Calculated properties

crystal; symmetry; method; result
tetragonal FeIr4Rh4; I4/mmm, tetragonal; r²SCAN; "Fe 3d contribution to N(EF) in states per eV per Fe atom 0.58; Rh 4d contribution to N(EF) in states per eV per Rh atom 1.09; Ir 5d contribution to N(EF) in states per eV per Ir atom 1.05"
Ag2CuSiSe4; I-4; r²SCAN; "Ag 4d contribution to N(EF) in states per eV per Ag atom 0.51; Cu 3d contribution to N(EF) in states per eV per Cu atom 1.40; Si 3p contribution to N(EF) in states per eV per Si atom 0.051; Se 4p contribution to N(EF) in states per eV per Se atom 1.26"